Simulation summary

hydroxylated m-HfO2(001) (7.6 bridging OH nm⁻²), etch step *Hf + *OH + HF(g) + NH3(g) → *Hf-F + H2O(g) + NH3(g) (HF turning OH into H2O, with NH3 as the proton's relay), 1.06 nm² supercell | r²SCAN+rVV10 (remark: the saddle covers only a later part of the step) | Hf-F separation at the saddle point (bond formed in the reaction) 2.01 Å | N-H separation at the saddle point (bond formed in the reaction) 1.03 Å | O-H separation at the saddle point (bond formed in the reaction) 1.19 Å | F-H separation at the saddle point (bond broken in the reaction) 1.83 Å | N-H separation at the saddle point (bond broken in the reaction) 1.33 Å | O-Hf distance at the transition state, a bond that the reaction breaks, shorter of two 2.17 Å